DFT results

Within PBEsol, PbSi5C5Sn (Pm) (at the lattice parameters of GeSi5C5Sn) is found to have an average nearest-neighbor distance of 1.957 Å and a mean distance between the lead site and the 4 closest atoms of 2.579 Å.
Within PBEsol, WC-type niobium nitride (+2.25% [0001]/[1-100] shear strain) is found to have an average nearest-neighbor distance of 2.188 Å, a shortest Nb–X distance (X in the first shell) of 2.188 Å and a longest Nb–neighbour distance in the first coordination sphere of 2.237 Å.
MoPt2-type VNi2 (under uniaxial strain of +4.5% in the [100] direction, other dimensions fixed) was studied in PBEsol, where its average nearest-neighbor distance equals 2.495 Å, its shortest V–X distance (X in the first shell) equals 2.495 Å and its longest V–neighbour distance in the first coordination sphere equals 2.610 Å.
tetraindium triselenide (Pnnm) (+3.6% biaxial (001) strain at constant perpendicular cell length) was studied in PBEsol, where its average nearest-neighbor distance equals 2.739 Å, its shortest Se–X distance (X in the first shell) equals 2.661 Å and its longest Se–neighbour distance in the first coordination sphere equals 3.170 Å.
Within PBEsol, lithium hydrosulfide (Ama2) (+6.75% [001]/[010] shear strain) is found to have an average nearest-neighbor distance of 1.717 Å, a shortest S–X distance (X in the first shell) of 1.360 Å and a longest S–neighbour distance in the first coordination sphere of 1.362 Å.
Within PBE, NaLiMn2S4 (Pmm2) (+1% biaxial (001) strain at constant perpendicular cell length) (remark: not the ground state) is found to have an average nearest-neighbor distance of 2.470 Å, a shortest Na–X distance (X in the first shell) of 2.691 Å and a longest Na–neighbour distance in the first coordination sphere of 2.875 Å.
Within PBEsol, In3GaAl2Sb6 (P-4m2) (+2% biaxial (001) strain at constant perpendicular cell length) is found to have an average nearest-neighbor distance of 2.750 Å, a shortest Sb–X distance (X in the first shell) of 2.717 Å and a longest Sb–neighbour distance in the first coordination sphere of 2.840 Å.
Within r2SCAN, Y2O3 (P21/m) (+1.5% biaxial strain in the (010) plane, other dimensions held) is found to have an average nearest-neighbor distance of 2.268 Å, a shortest O–X distance (X in the first shell) of 2.219 Å and a longest O–neighbour distance in the first coordination sphere of 2.759 Å.